Crystal; Symmetry; System; Theory; Remark; Result
yttrium hexaboride; Pm-3m; nitrogen atom occupying a boron lattice site (NB), substituted fraction x = 1/48; PBEsol; -; density of states within about 0.4 eV of the Fermi level 0.139 states/eV per atom
BaSr2FeSn2O9; P-3m1; -; PBEsol; doubtful: the cell and its end members may not have kept one structure; energy of mixing from Sr3FeSn2O9 and Ba3FeSn2O9 in the P-3m1 structure 0.988 meV/atom
MnFe2Ni3; C2/m; (110) surface, 9.3 Å film; r2SCAN; -; surface energy 2.2 J/m2
V2Pd9Al; P4/mmm; tungsten atom occupying a vanadium lattice site (W(V)), substituted fraction x = 1/8; r2SCAN; -; substitution energy 0.7 eV
Fe2Pd7; Fmmm; -; optPBE-vdW; -; "density of states within about 0.2 eV of the Fermi level 0.825 states/eV per atom; spin polarisation near the Fermi level -58.24 %; largest spin moment on one atom 3.201 μB"
SrMg5In2; Immm; (010) surface plane, d_slab = 4.3 Å; PBEsol; -; theoretical band gap 0.0 eV
Sr2Ag3In4Sn; P-4m2; neutral silver vacancy (VAg) (5-fold site), vs. pure elements, 30 atoms/cell; HSE06; doubtful: it includes the strain energy of another functional's geometry; formation energy 0.8 eV
K5H4F; Immm; -; PET-MAD-S 1.6 (machine-learned potential); -; lowest optical phonon at the zone centre (negative if imaginary) 80.82 cm⁻¹
CuGaGe; F-43m; (110) surface plane, d_slab = 10.2 Å; LDA; -; density of states within about 0.2 eV of the Fermi level 0.412 states/eV per atom
RuRh2Co; R-3m; (11-20) surface, 5.3 Å film; MACE-MPA-0 (machine-learned potential); -; surface energy 2.4 J/m2
WSSe; -; freestanding sheet; LDA; -; electron affinity 3.9 eV
Ba2SrPd; Immm; -; PET-MAD-S 1.6 (machine-learned potential); -; "shear modulus (Hill average) 8.03 GPa; Young's modulus (Hill average) 20.83 GPa; Poisson's ratio (Hill average) 0.297; longitudinal speed of sound in a polycrystal 2.607 km/s; transverse speed of sound in a polycrystal 1.402 km/s; elastic Debye temperature 128.6 K"
Cs2AgAuCl2Br4; I4/mmm; (100) surface plane, d_slab = 15.1 Å; HSE06; -; surface energy 0.1 J/m2
YScIn2N4; P2/m; lead atom occupying a scandium lattice site (PbSc), substituted fraction x = 1/4; DD-r2SCANH; doubtful: a missing or small moment may come from starting with too little spin, or none; "theoretical widest gap near the Fermi level 1.452 eV; theoretical gap between filled and empty levels 0.000 eV; net spin moment of the cell 0.000 μB; largest spin moment on one atom 0.000 μB"
Ir2Pt; -; (010) thin film, ca. 12 Å thick, outermost iridium exchanged for copper; r2SCAN; -; density of states within about 0.2 eV of the Fermi level 1.224 states/eV per atom
HP-LaPdSn; -; -; r2SCAN+SOC; -; volume 24 Å³/atom
L12 Fe3Ga; -; lithium atom occupying an iron lattice site (LiFe), substituted fraction x = 1/24; r2SCAN; doubtful: it includes the strain energy of another functional's geometry; substitution energy 0.6 eV
RbAgO2; C2/c; phosphorus atom occupying an oxygen lattice site (PO), substituted fraction x = 1/16; r2SCAN+D4; -; "net spin moment of the cell 1 μB; largest spin moment on one atom 0.457 μB"
AgAsO3; R-3; (10-11) surface plane, d_slab = 12.4 Å; LDA; -; theoretical band gap 0.8 eV
MgNb2Ir3; P4/mmm; (101) surface, 11.3 Å film; r2SCAN; -; surface energy 2.5 J/m2
CaInClBr2; Cmcm; neutral bromine vacancy (VBr), cell size N_atoms = 30; TASK; -; "net spin moment of the cell 1 μB; largest spin moment on one atom 0.115 μB"
Cd2HgSe2Te; Cm; (010) surface, 6.6 Å film; HSE06; -; "mean distance to the nearest neighbour 2.641 Å; distance between the film's outermost nuclei 4.953 Å; shortest distance between two atoms 2.586 Å"
Cs3K2AuAs2; R-3m; -; HSEsol+SOC; -; "theoretical widest gap near the Fermi level 1.409 eV; theoretical gap between filled and empty levels 1.409 eV"
ScRu2P2; I4/mmm; -; PET-OMat-S (machine-learned potential); -; "shear modulus (Hill average) 90.74 GPa; Young's modulus (Hill average) 233.8 GPa; elastic constant C11 327.6 GPa; elastic constant C12 137.0 GPa; elastic constant C13 102.5 GPa; elastic constant C33 318.1 GPa"